Computed values

With HSE06-D3(BJ)//r²SCAN+rVV10 with a ωB97M-V cluster correction, we obtain for the reaction O-Zr(C5H5)(NMe2)2* + H2O2 → O-Zr(C5H5)(NMe2)(OOH)* + HNMe2 (co-reactant's ligand exchange; following O-H* + ZrCp(NMe2)3 → O-Zr(C5H5)(NMe2)2* + HNMe2; the grafted Zr is bonded to one O of the surface) on α-cristobalite SiO₂(101) slab with 4.9 single Si–OH groups per square nanometer of surface (A_cell = 1.63 nm²) (remark: not checked against measurements) a binding energy of the reactant to the surface (negative if bound) of -0.33 eV, an E(separated products) − E(separated reactants) of -0.67 eV, an energy of reaction with all products still adsorbed, relative to the isolated reactants of -1.32 eV and an E_des of the gas-phase product of 0.64 eV.